Calculated properties

[HSE] GaSrLiH6 (F-43m): calculated bandgap energy = 2.08 eV